Crystal & System & Functional & Remark & Result \\
\hline
otherwise H-saturated Si(001)(2×1) containing rebonded SB steps & reaction Si2H5* + H* → SiH2* + SiH4(g) (elimination from an adsorbed fragment; the group's SiH3 leaves with the other site's H) at two neighbouring rebonded atoms at a step's foot (Si-Si2H5 and Si-H), 4.73 nm² surface cell & HSE06-D3(BJ)//r²SCAN+rVV10 with a CCSD(T) cluster correction & not checked against measurements & reaction barrier 2.91 eV; reverse barrier from the adsorbed products 1.86 eV \\
NH2/NH-terminated β-Si3N4(0001) (6.0 and 6.0 nm⁻², respectively) & etch step (*N)2(*NH)Si(NH2) + SF4(g) → (*N)2(*NH)SiF + SF3(NH2)(g) (SF4 replacing NH2), 1.50 nm² surface cell & ωB97M-V//r²SCAN+rVV10 & r2SCAN+rVV10 missed its lab check on barriers & E_a from the adsorbed state 1.43 eV; apparent activation barrier relative to the separated reactants 0.97 eV; reverse barrier from the adsorbed products 3.12 eV \\
dried amorphous SiO2, with strained, exposed Si and 1.4 free OH per nm² & reaction SiHCl3 → SiCl3* + H*, 1.45 nm² cell & HSE06-D3(BJ)//r²SCAN+rVV10 & r2SCAN+rVV10 missed its lab check on barriers; one patch of a glass that a learned potential made; the slab has a lower form & activation barrier relative to the adsorbed state 0.74 eV; ΔE_TS (vs. separated reactants) 0.02 eV \\
chlorine-terminated Si(001)-2×1 surface & reaction AsH3(g) + Cl* → AsH2* + HCl(g) (exchange with a surface group; the two bonds swap partners) at a surface Ge atom next to Ge, 2.36 nm² surface cell & r²SCAN+rVV10 & not checked against measurements & E_a from the adsorbed state 0.79 eV; relative energy of the transition state (zero = separated reactants) 0.66 eV; reverse barrier from the adsorbed products 0.52 eV \\